Calculated properties

HSE06 predicts that Ba$_{2}$RaCl$_{6}$ in Immm, no. 71 has a theoretical band-gap energy of 6.8 eV.